Calculated properties

With PBEsol on HSE06 geometries, we obtain for In on Hf's site in HfO2 [Pca21] (charge +1, spin 1, about C1 symmetry, nucleus: Hf with 7 O at 2.04 to 2.21 Å, 2.18 Å from the atom with the most spin) (remark: a lower, rearranged state exists; the electron may be partly the host's own; the isotropic part lacks core polarization) an isotropic hyperfine coupling constant of ¹⁷⁷Hf of -7.40 MHz and a ¹⁷⁷Hf anisotropic hyperfine parameter b (A∥ = a + 2b) of -0.17 MHz.
With rev-vdW-DF2, we obtain for adsorbed CO2 on Ir(211) with preadsorbed CO at 7.3 per nm² (slab cell with a surface area of 1.09 nm²) (remark: the layer rearranges into a lower form than its reference) a net QTAIM charge on the adsorbate of -0.64 e, a work function shift upon adsorption of 0.07 eV and a highest-frequency harmonic mode of the adsorbate of 1434 cm-1.
Calculations on the reaction Al(N(CH3)2)3* + RuCl2(CO)3* → Al(N(CH3)2)3Cl* + RuCl(CO)3* on Al/Ru-terminated RuAl(110) with optB88-vdW//rev-vdW-DF2 (remark: this method puts whole depositions too far uphill) yield an energy of reaction with all species adsorbed separately of -0.47 eV.
With r2SCAN, we obtain for an O atom (bonded to 2 Ga and 1 Zn; 3.22 Å from the defect) at an O vacancy with one H 3.9 Å away (charge +1; as H on metal; the missing O was bonded to 3 Ga; the metals nearest to the vacant site are Ga at 1.8 Å, Ga at 2.1 Å, Ga at 2.4 Å, Ga at 2.9 Å and Ga at 3.2 Å) in a-GaZnO (Ga:Zn = 5:1) (remark: not checked against measurements; a learned potential made the glass; without the cell's charged background, about 0.2 eV higher per unit of positive charge; with the core hole its sign may differ) an initial-state ΔBE(O 1s) vs. the O mean in the defect-free film of -0.10 eV and an O 1s binding energy shift without final-state effects, relative to the same atom in the absence of the defect of 0.22 eV.
With r2SCAN, we obtain for a Ga atom (bonded to 4 O; 2.78 Å from the defect) at an O vacancy holding one H (charge +1; as H on metal; the missing O was bonded to 1 In and 2 Ga; nearest metals Ga at 1.6 Å, In at 2.5 Å, Ga at 2.8 Å, Ga at 2.8 Å and In at 3.2 Å) in amorphous oxide with a metal composition of In:Ga:Zn = 2:3:1 (remark: not checked against measurements; a learned potential made the glass; includes a lasting rearrangement of the glass; without the cell's charged background, about 0.2 eV higher per unit of positive charge; with the core hole its sign may differ) an initial-state ΔBE(Ga 1s) vs. the Ga mean in the defect-free film of 0.46 eV and a Ga 1s binding energy shift without final-state effects, relative to the same atom in the absence of the defect of 0.20 eV.
Calculations on an H atom (of a hydroxyl; nearest O at 0.969 and 2.25 Å; its O has Ga at 1.88 Å (which has 4 O), In at 2.18 Å (6 O)) at interstitial H (charge +1; as a hydroxyl; nearest metals Ga at 2.4 Å, In at 2.6 Å, Zn at 2.7 Å, Ga at 2.9 Å and Zn at 3.4 Å) in reduced-density amorphous InGaZnO4 (ρ = 5.24 g cm⁻³) with HSE06 on r2SCAN geometries (remark: such values missed their lab check, which had only other elements; a learned potential made the glass) yield a NQCC C_Q for ²H of 0.289 MHz and a η (EFG) of 0.06.
With PBEsol, we obtain for the band of the Si-O stretch of OH bonded to Si (mixed with the motion of the slab's own bonds; the higher in wavenumber of 2 such; 2 modes per cell) at the reacting site before the step O-HfCl3* + MeNH2 → O-HfCl2(NHMe)* + HCl (earlier: HfCl4 binds at O-H and loses Cl as HCl) on (101) surface of α-cristobalite SiO2 with 4.9 Q³ silanols/nm² (1.6 nm² per periodic cell) (remark: not checked against measurements) an infrared band strength per cell for out-of-plane polarisation of 4.5 km/mol.
Calculations on zinc blende ZnO with Sc on 8.33% of the cation sites and compensating vacancies on 4.17% of the cation sites (stress-free, one quasi-random Zn42Sc4O48 cell) with r2SCAN+rVV10 yield an effective coordination number (ECN) of Sc of 4.1, a mean bond length of scandium atoms of 2.011 angstrom, an effective coordination number (ECN) of Zn of 4.0, a mean bond length of zinc atoms of 1.964 angstrom, an effective coordination number (ECN) of O of 3.8 and a mean bond length of oxygen atoms of 1.967 angstrom.